rhombohedral lanthanum gallate, P dopant on an O site, doped with 16.7% phosphorus; LDA+SOC (remark: doubtful: the moment doesn't fit the electron count, so bands are partly filled on this k-mesh); net magnetic moment of the simulation cell (spin only): 0.848 μ_B; maximum local spin moment: 0.257 μ_B; maximum absolute site-resolved orbital moment m_orb: 0.001 μ_B
tetragonal Sr₂RuGaN (P4/mmm, no. 123), neutral Sr vacancy defect, periodic cell with 30 atoms; DFT (r2SCAN); largest displacement of a host atom: 1.441 Å
tetragonal CaMgIn (I4/mmm, no. 139), neutral In vacancy defect, relative to the pure elements, supercell of 30 atoms; DFT (r2SCAN); E_f: 1.2 eV
corundum-type V2O3 (R-3c), (11-20) surface, 7.2 Å film; DFT (r2SCAN) (remark: doubtful: the cells may be in different spin or electronic states, so their differences needn't come from the stated change); surface energy per unit area: 1.5 J m⁻²
Cd2Hg2SSe3 (Pm), neutral Hg vacancy (next to 4 Se), 32-atom cell, from the pure elements; optB88-vdW (remark: doubtful: it includes the strain energy of another functional's geometry); E_f: 1.6 eV
monoclinic Sr₄Cu₃Pd (Pm, no. 6); DFT (LDA); near-Fermi-level density of states (DOS, window half-width ≈ 0.4 eV): 0.508 states/eV per atom
Mg14AgIn (P4/mmm), neutral Mg vacancy (site 2 of 5), 32-atom cell, from the pure elements; hybrid DFT (HSE06) (remark: doubtful: it includes the strain energy of another functional's geometry); E_f: 0.9 eV
orthorhombic ordered Mg₀.₂Zn₀.₈O (Immm, no. 71); DFT (r2SCAN); formation energy from the elements: -1.8 eV per atom
cubic PtZnIn (F-43m, no. 216), (110) surface, 10.9 Å thick film; r²SCAN+SOC (remark: doubtful: it includes the strain energy of another functional's geometry); surface energy per unit area: 1.0 J m⁻²
orthorhombic MoCr (Cmmm, no. 65), (010) surface, 12.8 Å thick film; optB86b-vdW (remark: doubtful: it includes the strain energy of another functional's geometry); surface energy per unit area: 3.1 J m⁻²
Li2TiTeO6 (R3); DFT (r2SCAN); formation energy from the elements: -2.2 eV per atom
tetragonal SrMg₂Rh₂ (P4/mbm, no. 127); DFT (r2SCAN); near-Fermi-level density of states (DOS, window half-width ≈ 0.2 eV): 0.304 states/eV per atom
monoclinic MoVTe₄ (Cm, no. 8), free-standing 2D crystal, 1L nanosheet; HISS+SOC (remark: doubtful); near-Fermi-level density of states (DOS, window half-width ≈ 0.2 eV): 0.200 states/eV per atom
rhombohedral SrIr₂CuGa₄ (R-3m, no. 166), (11-20) surface, 4.2 Å thick film; hybrid DFT (HSE06) (remark: doubtful); near-Fermi-level density of states (DOS, window half-width ≈ 0.2 eV): 0.277 states/eV per atom
rhombohedral Ti₂CSb (R-3m, no. 166), N dopant on a C site, on 1 of 7 sublattice sites; DFT-PBEsol; substitution energy: -1.8 eV
LaAuSTe (Pbcm), neutral Au vacancy, 32-atom cell, from the pure elements; PET-OMat-S (machine-learned potential); E_f: 0.2 eV
monoclinic niobia (C2/m, no. 12); DFT (r2SCAN) (remark: doubtful: a label or description may not fit the structure that was computed); theoretical VBM–CBM gap: 3.0 eV [experiment: Nb2O5 (phase not stated): band gap 3.4 eV (approximate)]
BaCuCrTe3 (P21/m), (010) surface, 8.4 Å film; DFT-PBEsol; magnetic moment: 0.5 μB/atom
monoclinic Y₃Pt₈Cu (Cm, no. 8); DFT-PBEsol; a-axis length: 9.212 Å; lattice constant b: 5.318 Å; lattice parameter c: 9.218 Å
GeBi4S7 (Cm), neutral Bi vacancy (site 4 of 4), 36-atom cell; hybrid DFT (HSE06); theoretical electronic gap between occupied and empty levels: 0.703 eV; net magnetic moment of the simulation cell (spin only): 1 μ_B; maximum local spin moment: 0.204 μ_B
tetragonal Sr₂Ti₂O₅ (P4/mmm, no. 123), neutral Sr vacancy defect (8-fold site), relative to the pure elements, supercell of 36 atoms; r²SCAN+SOC (remark: doubtful: it includes the strain energy of another functional's geometry); E_f: 3.6 eV
VIr2Se6 (C2/m); DFT (r2SCAN); theoretical VBM–CBM gap: 0.0 eV
tetragonal Hf₄MoPd (P4/mmm, no. 123), (110) surface, 4.7 Å thick film; hybrid DFT (HSE06) (remark: doubtful); near-Fermi-level density of states (DOS, window half-width ≈ 0.2 eV): 0.709 states/eV per atom
hexagonal LaAuSi (P-6m2, no. 187); SOGGA; near-Fermi-level density of states (DOS, window half-width ≈ 0.4 eV): 0.698 states/eV per atom
hcp tin (P6₃/mmc, no. 194), (10-11) surface, 10.2 Å thick film; DFT (r2SCAN); electron work function: 4.3 eV [experiment: Sn (β, tetragonal, I41/amd): work function 4.38 eV (photoelectric)]
tetragonal Cs₂BrClF₂ (I4mm, no. 107), neutral Br vacancy defect, relative to the pure elements, supercell of 30 atoms; SevenNet-0 (machine-learned potential); E_f: 0.8 eV
KEuSiS4 (P21/m), Ga substituting for Si, 1 in 4; DFT-PBEsol; near-Fermi-level density of states (DOS, window half-width ≈ 0.4 eV): 1.237 states/eV per atom; spin polarisation of the electronic states near the Fermi level: 96.46 %; maximum local spin moment: 6.564 μ_B
K3Ag3Sb2 (R-3m), Se substituting for Sb, 1 in 8; hybrid DFT (HSE06); theoretical largest eigenvalue gap in the neighborhood of the Fermi level: 1.653 eV; theoretical electronic gap between occupied and empty levels: 0.000 eV
Fr2Zn2Te3 (C2/m), (010) surface, 6.7 Å film; HSE12s (remark: doubtful: the cell's symmetry or starting geometry may have kept it from a lower structure); IP: 4.4 eV
tetragonal nickel disilicide (I4/mmm, no. 139), Au dopant on a Ni site, -0.75% equibiaxial strain parallel to (001), Au doping level 12.5%; DFT-PBEsol; a-axis length: 3.783 Å; lattice parameter c: 5.661 Å; mean distance between the dopant and its 8 nearest neighbours: 2.498 Å; change in average atomic volume: 3.958 %
BaMoWO6 (P312); DFT (r2SCAN) (remark: doubtful: the cell and its end members may not have kept one structure); enthalpy of mixing ΔH_mix from the P-31m end members BaW₂O₆ and BaMo₂O₆: -68.49 meV per atom
Hf2Zr3Al (Amm2); DFT (r2SCAN); average volume per atom: 22 Å³ per atom